{"formula": "OH-terminated amorphous SiO2 (4.1 OH nm⁻²)", "case": "band of the O-H stretch of hydrogen-bonded OH bonded to Hf and Si (one mode per cell) at the reacting site before the step O-H* + O-Hf(OH)3* → (O)2Hf(OH)2* + H2O (earlier: HfCl4 binds at O-H and loses Cl as HCl, then H2O replaces the grafted group's Cl with OH, releasing HCl (three times)), 1.5 nm² cell", "xc": "GGA-PBEsol", "remark": "one small patch, and a learned potential made the glass", "mean internuclear distance r of the bonds taking part in the stretch [Å]": 0.994}